DFT results

[rev-vdW-DF2//r2SCAN+rVV10] α-cristobalite SiO2(101) surface with 4.9 NH2 groups per nm², etch step (*O)3Si(NH2) + HF(g) + H2O(g) → (*O)2SiF(NH2) + *OH + H2O(g) (HF breaking the Si-O back bond, with H2O as the proton's relay), 1.63 nm² supercell (remark: r2SCAN+rVV10 missed its lab check on barriers; a lower path may exist; the surface is metastable, as it has a lower form): energy barrier from the adsorbed reactants to the transition state = 1.46 eV, ΔE_TS vs. isolated reactants = 0.18 eV, reverse barrier from the adsorbed products = 0.21 eV
[HSE06-D3(BJ)//r2SCAN+rVV10 with a ωB97M-V cluster correction] 2×1-reconstructed Ge(001), otherwise H-terminated, reaction H* + Br* → HBr(g) (recombinative desorption) at neighbouring atoms of two dimers in one row (Ge-H and Sn-Br), surface cell area 2.56 nm² (remark: r2SCAN+rVV10 missed its lab check on barriers; no saddle was found): activation barrier = 2.47 eV, overall energy barrier including desorption (largest rise from any state to a later one) = 2.47 eV
[RPBE//r2SCAN+rVV10] Ge(110), with one F on each top Ge atom, etch step (*Ge)(*GeF)2GeF + HCl(g) → (*Ge)(*GeF)GeClF + *GeHF (HCl breaking the Ge-Ge chain bond), 1.36 nm² cell (remark: r2SCAN+rVV10 missed its lab check on barriers): energy barrier from the adsorbed reactants to the transition state = 1.93 eV, ΔE_TS vs. isolated reactants = 2.03 eV, E_a,rev = 0.75 eV, overall E_a (max. rise from any state to a later state) = 2.03 eV
[r2SCAN+rVV10] otherwise H-passivated Si(110) surface, reaction SiCl4(g) → SiCl3* + Cl* (dissociative adsorption) at two top atoms that face each other across a trough (bare Si and bare Si), surface cell area 1.25 nm² (remark: this method missed its lab check on barriers): activation barrier from the adsorbed state = 0.66 eV, energy of the transition state above the separated reactants = 0.34 eV, E_a,rev = 2.55 eV, energetic span of the reaction path (largest rise from any state to a later one) = 0.66 eV
[HSE06-D3(BJ)//r2SCAN+rVV10] β-Si3N4(0001) passivated by 6.0 NH2 and 6.0 NH per nm², etch step (*N)2Si(OH)2 + H2O(g) + NH3(g) → (*N)Si(OH)3 + *NH + NH3(g) (H2O breaking the Si-N back bond, with NH3 as the proton's relay; once the site has reacted with 1 H2O; the site also has a dative bond to *NH2), surface unit cell of 1.50 nm² (remark: r2SCAN+rVV10 missed its lab check on barriers; a barrierless path may exist; a higher saddle may lie on the way; a lower path may exist; other bonds change too; the saddle covers only a later part of the step): intrinsic activation energy (relative to the adsorbed reactant) = 2.79 eV, ΔE_TS (relative to the separated reactants) = 1.82 eV
[ωB97M-V//r2SCAN+rVV10] hydroxylated (010) surface of β-Ga2O3 with terminal and bridging OH densities of 5.8 and 5.8 nm⁻², respectively, reaction OH* + AcOH → OAc* + H2O (surface group's replacement), surface cell area 1.37 nm² (remark: not checked against measurements): activation barrier from the adsorbed state = 0.02 eV, energy of the transition state above the separated reactants = -1.27 eV, reverse barrier from the adsorbed products = 0.01 eV, overall energy barrier including desorption (largest rise from any state to a later one) = 0.60 eV
[r2SCAN+rVV10] H-terminated Si0.5Ge0.5(100)-(2×1) with one H per dimer atom, reaction Si-H* + MgCp2 → Si-Mg(C5H5)* + CpH (ligand exchange on a hydrogen-ended surface), surface cell area 1.22 nm² (remark: not checked against measurements; one random arrangement of the alloy): activation barrier from the adsorbed state = 1.27 eV, energy of the transition state above the separated reactants = 0.79 eV, reverse barrier from the adsorbed products = 0.49 eV, overall energy barrier including desorption (largest rise from any state to a later one) = 1.27 eV
[HSE06-D3(BJ)//r2SCAN+rVV10] clean Si(001)-2×1, strained by −1.5% in its plane, reaction Sn (second layer) + Si (top layer) → Sn (top layer) + Si (second layer) (direct exchange between the top two layers; the two bonded atoms swap places directly, with no adatom or vacancy to help), 2.29 nm² cell (remark: not checked against measurements; a bare dimer is flat rather than buckled in some state; a spin crossing wasn't calculated; a structure isn't fully relaxed; its electronic state is in doubt): highest minimum-to-saddle barrier = 1.04 eV, backward barrier, largest climb from a minimum to a saddle = 1.49 eV
[rev-vdW-DF2 on r2SCAN+rVV10 geometries] amorphous phase of Y2O3, reaction Y-O + NH3 → Y-NH2 + H-O of one molecule with one Y-O bond, one typical site: 2.21 Å bond, attacked Y with 6 O neighbors, leaving O with 4 Y neighbors, angles to the bond 94°, 106° and 132° (remark: barely checked against measurements; a learned potential made the glass; other bonds change too; probably about 0.2 eV too low, to judge by coupled cluster on molecules; the search is unsure in glasses with a metal; the highest of 2 saddles; includes the molecule's move from another atom, where it may react more easily; the attacked bond doesn't fully break): ΔE‡ relative to the molecule's lowest minimum beside the bond = 1.08 eV
[r2SCAN+rVV10] fluorinated α-Al2O3(0001), with 15.3 F per nm², ligand transfer F* + Al(C2H5)3 → C2H5* + AlF(C2H5)2, which hands C2H5 to a top Al atom (originally bonded to 3 O and 3 F), 1.37 nm² cell (remark: this method missed its lab check on barriers; a surface atom is also pulled from its site): intrinsic activation energy (relative to the adsorbed reactant) = 1.49 eV, ΔE_TS (relative to the separated reactants) = 0.93 eV, reverse barrier from the adsorbed products = 0.65 eV
[r2SCAN+rVV10] GaF3(01-12) at its fivefold site, ligand transfer F* + SiCl3(CH3) → Cl* + SiFCl2(CH3), which hands Cl to a top Ga atom (originally bonded to 5 F), 2.01 nm² cell (remark: this method missed its lab check on barriers): intrinsic activation energy (relative to the adsorbed reactant) = 0.41 eV, ΔE_TS (relative to the separated reactants) = -0.50 eV, reverse barrier from the adsorbed products = 0.98 eV
[r2SCAN+rVV10] a-SiC:H with 42 at.% H (modeled as Si40C44H60), reaction Si-C + HBr → Si-Br + H-C of one molecule with one Si-C bond, for one 1.9 Å bond chosen for a low-energy transition state, attacked Si bonded to 4 C, leaving C bonded to 4 Si at 84°, 104° and 136° to that bond (remark: barely checked against measurements; the glass is a bond-switching model; probably about 0.2 eV too low, to judge by coupled cluster on molecules; the highest of 2 saddles; the molecule is no longer intact at the start): ΔE‡ relative to the molecule's lowest minimum beside the bond = 0.52 eV